Si(100)-(2×1), with one I on each dimer atom, etch step (*Si)2(*SiI)SiI + NH3(g) → (*Si)2(*SiI)Si(NH2) + HI(g) (NH3 replacing I), 1.18 nm² cell
functional: r²SCAN+rVV10
remark: includes the strain of a crowded layer
dipole moment change Δμz per cell (z pointing out of the surface, after minus before the step, any volatile product removed): 0.06 e Å